DFT results

Q: What does r²SCAN give for Hf2Rh3Sn2 (R3m)?
A: The total spin magnetic moment with spin-orbit coupling is 0.96 μB per formula unit.